Computed values

When rhombohedral ordered Sc0.5In0.5N (R3m, #160) ([0001] axis strained uniaxially by +1.5%) is calculated with vdW-DF-cx, the cell volume per atom is 15.2 A^3/atom. We ran DFT-r2SCAN on MgCdHg3S5 (R3m) (-1.5% biaxial strain in the (10-10) plane) and found that its theoretical energy band gap is 0.50 eV. We ran DFT-PBEsol on monoclinic BiSrBS4 (C2/m, #12) and found that its cell volume per atom is 22.2 A^3/atom. When Mg2B (P-3m1) is calculated with SCAN+rVV10, the electronic density of states near the Fermi level (within about 0.2 eV) is 0.292 states/eV per atom. When tetragonal YSbO4 (I41/amd, #141) is calculated with SOGGA, the mean electronic dielectric constant ε∞ is 3.989, the direction-averaged n(0) is 1.997 and the ne − no is 0.155. When Al2PSbO8 (Cmmm) is calculated with DFT (LDA), the K0 is 248 GPa. We ran DFT-PBEsol on Mg2ZnN2 (I4/mmm) (-2% uniaxial strain along [100]) and found that its cell volume per atom is 11.7 A^3/atom. We ran TM on hexagonal Al2CuAg (P63mc, #186) and found that its electronic density of states near the Fermi level (within about 0.2 eV) is 0.222 states/eV per atom. We ran DFT-PBEsol on triclinic KB3S5 (P1, #1) and found that its lowest zone-centre optic mode frequency (negative when imaginary) is 66.70 cm⁻¹, its mean electronic dielectric constant ε∞ is 4.433 and its direction-averaged n(0) is 2.106. We ran PET-OMat-S (machine-learned potential) on tetragonal AlCrMn (P4/nmm, #129) and found that its lowest zone-centre optic mode frequency (negative when imaginary) is 157.6 cm⁻¹. When trigonal K3H2F (P-3m1, #164) is calculated with PBEsol+D3(BJ)-ATM, the theoretical lowest direct band-gap energy E_dir is 3.932 eV. When trigonal ZrCu2P2 (P-3m1, #164) ([0001] axis strained uniaxially by +4.5%) is calculated with DFT (LDA), the electronic density of states near the Fermi level (within about 0.2 eV) is 0.166 states/eV per atom, the total energy per atom referenced to zero strain is 17.97 meV/atom and the uniaxial stress (+ tensile, − compressive) is 8.393 GPa.